{"formula": "bare Ru(0001)", "case": "reaction [C5H6O2]H* + Ru(EtCp)2 → [C5H6O2]Ru(EtCp)* + EtCpH (Ru(EtCp)2 = bis(ethylcyclopentadienyl)ruthenium) at a full inhibitor layer of acetylacetone (enol) (bound by Hacac → C5H7O2* + ½ H2; 2.5 per nm²), 1.57 nm² cell, gas at 10 Pa", "xc": "transition-state theory on optB88-vdW//r2SCAN+rVV10", "remark": "not checked against measurements; the product can fall back, so it assumes a further step that takes 1 s; with estimated vibrations", "log₁₀ of the net reaction rate per surface site (s⁻¹) at 250 °C, side reactions ignored": -14.5, "log₁₀ of the net reaction rate per surface site (s⁻¹) at 350 °C, side reactions ignored": -12.0}
{"formula": "adsorbate-free amorphous Al2O3", "case": "bis(ethylbenzene)molybdenum adsorbed, 1.11 nm² cell, gas at 10 Pa", "xc": "transition-state theory on rev-vdW-DF2//r2SCAN+rVV10", "remark": "this method missed its lab check on desorption; crowded by its periodic images; includes a rearrangement of the surface; one patch of a glass that a learned potential made", "common logarithm of the fraction of sites occupied by the intact molecule at equilibrium at 250 °C, disregarding reactions": -0.8}
{"formula": "pristine TiN(100)", "case": "Mo(CO)6 adsorbed on a full inhibitor layer of butanethiol (bound by BuSH → C4H9S* + ½ H2; 5.6 per nm²), less one molecule per cell,, 1.78 nm² cell, gas at 10 Pa", "xc": "transition-state theory on r2SCAN+rVV10", "remark": "not checked against measurements; the reference layer relaxed to a lower form; with estimated vibrations", "common logarithm of the fraction of sites occupied by the intact molecule at equilibrium at 250 °C, disregarding reactions": -9.5}
{"formula": "Mo native oxide, modeled as a-MoO3 with 4.1 OH/nm²", "case": "MoO2Cl2 adsorbed on a full inhibitor layer of ethanol (bound by EtOH + OH* → C2H5O* + H2O; 3.4 per nm²), less one molecule per cell,, 1.46 nm² cell", "xc": "r2SCAN+rVV10", "remark": "not checked against measurements; one patch of a glass that a learned potential made", "energy of molecular adsorption, with negative values meaning bound [eV]": -0.87}
{"formula": "OH-terminated monoclinic HfO2(-111) (2.3 terminal and 2.3 bridging OH nm⁻²)", "case": "reaction [C4H9S]* + MoO2Cl2 → Cl* + [C4H9S]MoO2Cl* at a full inhibitor layer of butanethiol (bound by BuSH + OH* → C4H9S* + H2O; 3.8 per nm²), less one molecule per cell,, 1.31 nm² cell", "xc": "optB88-vdW//r2SCAN+rVV10", "remark": "not checked against measurements; from a constrained structure, not a true saddle", "ETS relative to the separated reactants [eV]": -1.02, "transition-state energy relative to the adsorbed state [eV]": 0.84}
{"formula": "bare C54 TiSi2(001) surface", "case": "reaction C2H5O* → C2H4 + OH* at a full inhibitor layer of ethanol (bound by EtOH → C2H5O* + H*; 5.1 per nm²), 1.57 nm² cell", "xc": "transition-state theory on r2SCAN+rVV10", "remark": "this method missed its lab check on layers' densities and losses; the slab has a lower form", "Ea for desorption of the gaseous product (Arrhenius, 250 °C) [eV]": 0.31, "log10 A (s⁻¹) for desorption of the gaseous product at 250 °C": 15.1, "base-10 logarithm of the product desorption rate constant in s⁻¹ at 250 °C": 12.1}
{"formula": "clean (110) surface of tungsten", "case": "tricarbonyl(trimethylenemethane)ruthenium adsorbed on a full inhibitor layer of butanethiol (bound by BuSH → C4H9S* + ½ H2; 6.1 per nm²), less one molecule per cell,, 1.48 nm² cell", "xc": "r2SCAN+rVV10", "remark": "not checked against measurements; the reference layer relaxed to a lower form", "energy of molecular adsorption, with negative values meaning bound [eV]": -0.59}
{"formula": "amorphous WO3 slab with a surface OH density of 4.1 per nm², modeling the native oxide on tungsten", "case": "reaction MoCl5 → MoCl4* + Cl* at a full inhibitor layer of acetic acid (bound by AcOH + OH* → C2H3O2* + H2O; 3.4 per nm²), 1.46 nm² cell, gas at 10 Pa", "xc": "transition-state theory on HSE06-D3(BJ)//r2SCAN+rVV10", "remark": "not checked against measurements; one patch of a glass that a learned potential made; with estimated vibrations", "activation energy of the reaction from the adsorbed state, from the local Arrhenius slope at 400 °C [eV]": 0.66, "log10 of the surface reaction rate constant relative to the adsorbed state, k in s⁻¹, T = 400 °C": 8.3, "log10(k_rev/s⁻¹) at 400 °C": 5.6, "log10 of the site-normalised forward rate (s⁻¹) at 400 °C, reverse step neglected": 3.0}
{"formula": "dried amorphous SiO2 with 1.4 × 10¹⁴ free OH/cm² and strained, exposed surface Si", "case": "reaction O-H* + Ru(tmm)(CO)3 → O-Ru(CO)3(tmm·H)* (Ru(tmm)(CO)3 = tricarbonyl(trimethylenemethane)ruthenium) at a full inhibitor layer of butanethiol (bound by BuSH → C4H9S* + H*; 0.7 per nm²), 1.45 nm² cell, gas at 10 Pa", "xc": "transition-state theory on rev-vdW-DF2//r2SCAN+rVV10", "remark": "not checked against measurements; from a constrained structure, not a true saddle; one patch of a glass that a learned potential made; the product can fall back, so it assumes a further step that takes 1 s; the slab has a lower form; the true top may be higher; with estimated vibrations", "log₁₀ of the net reaction rate per surface site (s⁻¹) at 150 °C, side reactions ignored": -7.1, "log₁₀ of the net reaction rate per surface site (s⁻¹) at 250 °C, side reactions ignored": -7.5, "log₁₀ of the net reaction rate per surface site (s⁻¹) at 350 °C, side reactions ignored": -8.5}
{"formula": "a-TiO2 (4.1 OH nm⁻²) with adsorbed Mo(C6H6) formed from Mo(C6H6)2 by release of C6H6", "case": "reaction Mo(C6H6)* + H2 → MoH(C6H6·H)*, 1.46 nm² cell", "xc": "r2SCAN+rVV10", "remark": "not checked against measurements; one patch of a glass that a learned potential made; the precursor's own reaction is doubtful; the product is barely a minimum; the reference surface relaxed to a lower form", "reaction energy before product desorption, relative to the separated reactants [eV]": 0.22}
{"formula": "Cu2O(100) with 5.6 bridging OH per nm² (a model of copper's native oxide), carrying the product of Ru(cymene)(chd) → C16H21Ru* + H* (by C-H scission, and then H2O leaves to the gas, taking the surface's OH with it)", "case": "reaction Ru(cymene)(C6H7)* + H2 → RuH(C6H7)(cymene·H)*, 1.43 nm² cell", "xc": "rev-vdW-DF2//r2SCAN+rVV10", "remark": "not checked against measurements; a lower path may exist; the precursor's own reaction is doubtful", "transition-state energy relative to the adsorbed state [eV]": 1.54, "ETS relative to the separated reactants [eV]": 1.44}
{"formula": "clean (111) surface of copper", "case": "reaction CoCp(CO)2 → Co(C5H5)(CO)* + CO* (CoCp(CO)2 = dicarbonyl(cyclopentadienyl)cobalt) at a full inhibitor layer of acetic acid (bound by AcOH → C2H3O2* + ½ H2; 6.7 per nm²), less one molecule per cell,, 1.48 nm² cell, gas at 10 Pa", "xc": "transition-state theory on optB88-vdW//r2SCAN+rVV10", "remark": "not checked against measurements; the inhibitors move aside, over an unknown barrier; the product can fall back, so it assumes a further step that takes 1 s; with estimated vibrations", "log₁₀ of the net reaction rate per surface site (s⁻¹) at 150 °C, side reactions ignored": -22.6, "log₁₀ of the net reaction rate per surface site (s⁻¹) at 250 °C, side reactions ignored": -20.9, "log₁₀ of the net reaction rate per surface site (s⁻¹) at 350 °C, side reactions ignored": -19.6}
{"formula": "clean (110) surface of molybdenum", "case": "reaction Si(NCO)4 → Si(NCO)3* + NCO* at a full inhibitor layer of (dimethylamino)trimethylsilane (bound by SiMe3(NMe2) → SiC5H14N* + ½ H2; 2.0 per nm²), less one molecule per cell,, 1.54 nm² cell", "xc": "r2SCAN+rVV10", "remark": "not checked against measurements", "reaction energy before product desorption, relative to the separated reactants [eV]": -4.91}
{"formula": "wurtzite-type CoO(0001) surface with a bridging OH coverage of 5.7 nm⁻² (model of the native oxide of Co)", "case": "reaction [C4H10O3P]* + Ru(tmm)(CO)3 → [C4H10O3P]Ru(tmm)(CO)2* + CO (Ru(tmm)(CO)3 = tricarbonyl(trimethylenemethane)ruthenium) at a full inhibitor layer of butylphosphonic acid (bound by BuPO3H2 → PC4H10O3* + H*; 2.8 per nm²), 1.40 nm² cell", "xc": "optB88-vdW//r2SCAN+rVV10", "remark": "not checked against measurements; an unconfirmed saddle; this method nearly closes the oxide's gap", "ETS relative to the separated reactants [eV]": 0.88, "transition-state energy relative to the adsorbed state [eV]": 1.74}
{"formula": "θ-TaN(0001) with 1 ML NH on the next-layer N sites", "case": "reaction N-H* + SiMe3(NMe2) → N-SiMe3* + HNMe2 (SiMe3(NMe2) = (dimethylamino)trimethylsilane), 0.89 nm² cell, gas at 10 Pa", "xc": "transition-state theory on optB88-vdW//r2SCAN+rVV10", "remark": "r2SCAN+rVV10 missed its lab check on sticking probabilities; a structure isn't fully relaxed; its electronic state is in doubt", "log₁₀ of the net reaction rate per surface site (s⁻¹) at 150 °C, side reactions ignored": -30.8, "log₁₀ of the net reaction rate per surface site (s⁻¹) at 250 °C, side reactions ignored": -25.6, "log₁₀ of the net reaction rate per surface site (s⁻¹) at 350 °C, side reactions ignored": -22.1, "log₁₀ of the net reaction rate per surface site (s⁻¹) at 450 °C, side reactions ignored": -19.5}
{"formula": "clean (111) surface of rhodium", "case": "reaction Hf(NMe2)4 → C8H23HfN4* + H* (by C-H scission; Hf(NMe2)4 = tetrakis(dimethylamido)hafnium) at a full inhibitor layer of butanethiol (bound by BuSH → C4H9S* + ½ H2; 7.0 per nm²), 0.99 nm² cell, gas at 10 Pa", "xc": "transition-state theory on optB88-vdW//r2SCAN+rVV10", "remark": "not checked against measurements; a surface atom is drawn up, over an unknown barrier; from a constrained structure, not a true saddle; its electronic state is in doubt; r2SCAN+rVV10's magnetism here may be an artefact; with estimated vibrations", "log10 of the surface reaction rate constant relative to the adsorbed state, k in s⁻¹, T = 250 °C": -61.9}
{"formula": "bare Cu(111) versus hydroxylated rutile SnO2(110), with 4.7 terminal OH and 4.7 bridging OH per nm²", "case": "initial uptake of HfCl4 with no inhibitor, precursor at 10 Pa", "xc": "transition-state theory on r2SCAN+rVV10 (no better than guessing on published processes)", "remark": "this method missed its lab check on sticking probabilities; first steps on ideal surfaces, not a film's selectivity; the limits are for a further step that takes 1 s or no time; this approach missed its lab check on selectivity; uptake on SnO2 may be too high", "lower limit of log10 of the uptake-rate ratio Cu(111)/SnO2 at 150 °C": -3.0, "lower limit of log10 of the uptake-rate ratio Cu(111)/SnO2 at 250 °C": -5.5, "lower limit of log10 of the uptake-rate ratio Cu(111)/SnO2 at 350 °C": -7.2, "upper bound on log10 of the uptake-rate ratio, Cu(111) to SnO2, at 150 °C": 0.0, "upper bound on log10 of the uptake-rate ratio, Cu(111) to SnO2, at 250 °C": 0.0, "upper bound on log10 of the uptake-rate ratio, Cu(111) to SnO2, at 350 °C": 0.0}
{"formula": "clean C54-TiSi2(001) relative to a-SiO2 with a surface coverage of 4.1 OH nm⁻²", "case": "initial uptake of (2,4-dimethylpentadienyl)(ethylcyclopentadienyl)ruthenium with no inhibitor, precursor at 10 Pa", "xc": "transition-state theory on optB88-vdW//r2SCAN+rVV10 (no better than guessing on published processes)", "remark": "r2SCAN+rVV10 missed its lab check on sticking probabilities; first steps on ideal surfaces, not a film's selectivity; one patch of a glass that a learned potential made; the limits are for a further step that takes 1 s or no time; the slab has a lower form; this approach missed its lab check on selectivity; uptake on SiO2 is rough; uptake on TiSi2(001) may be too high", "lower limit of log10 of the uptake rate on TiSi2(001) over that on SiO2 at 150 °C": 0.0, "upper limit of lg(R_TiSi2(001)/R_SiO2) at T = 150 °C": 4.3}
{"formula": "pristine TiC(100)", "case": "reaction Ru(tmm)(CO)3 → Ru(tmm)(CO)2* + CO* (Ru(tmm)(CO)3 = tricarbonyl(trimethylenemethane)ruthenium) at a full inhibitor layer of butanethiol (bound by BuSH → C4H9S* + H*; 2.5 per nm²), less one molecule per cell,, 1.21 nm² cell, gas at 10 Pa", "xc": "transition-state theory on rev-vdW-DF2//r2SCAN+rVV10", "remark": "not checked against measurements; with estimated vibrations", "log10 of the surface reaction rate constant relative to the adsorbed state, k in s⁻¹, T = 250 °C": 3.8}
{"formula": "(0001)-oriented hexagonal La2O3 with a hydroxyl-terminated surface carrying 10.0 OH sites per nm²", "case": "reaction HfCl4 → HfCl3* + Cl* at a full inhibitor layer of aniline (bound by aniline + OH* → C6H6N* + H2O; 3.3 per nm²), 1.20 nm² cell", "xc": "optB88-vdW//r2SCAN+rVV10", "remark": "not checked against measurements; a surface atom is drawn up, over an unknown barrier; other bonds change too; the slab has a lower form; the surface has many forms, and lower ones may exist", "reaction energy before product desorption, relative to the separated reactants [eV]": -1.21}
{"formula": "β-phase Si3N4 (0001) facet with areal densities [Cl] = 6.0 nm⁻² and [NH] = 6.0 nm⁻²", "case": "reaction Ru(tmm)(CO)3 → Ru(tmm)(CO)2* + CO (Ru(tmm)(CO)3 = tricarbonyl(trimethylenemethane)ruthenium), 1.50 nm² cell", "xc": "r2SCAN+rVV10", "remark": "this method missed its lab check on barriers", "transition-state energy relative to the adsorbed state [eV]": 1.87, "ETS relative to the separated reactants [eV]": 1.49}